DFT results

rutile TiO2, clean (110) surface, ordered monolayer of the alcohol C12H26O (R-OH → RO* + H*, R = dodecyl, H* on a surface anion), 5.23 molecules per square nanometre, with 2 in the computational cell by rev-vdW-DF2 (remark: this kind of calculation missed its lab check; sensitive to the slab's thickness; such tilts were far too large; not every molecule is bonded to the surface; protons moved, so the layer isn't quite the equation's product) → mean tilt of the tails from the surface normal 26.5 degrees
H-loss step SiHN(CH3)2* → SiN(CH3)2* + H* on the ScSi(010) slab (Sc/Si-terminated, bulk cell edges c < a < b) by harmonic transition-state theory on rev-vdW-DF2 (remark: this method missed its lab check on barriers) → log10 of the forward rate constant in s⁻¹ (200 °C) 9.5, log10 of the forward rate constant in s⁻¹ (300 °C) 10.1, log10 of the forward rate constant in s⁻¹ (400 °C) 10.6, log10 of the backward rate constant in s⁻¹ (300 °C, per site at unit coverages) 8.2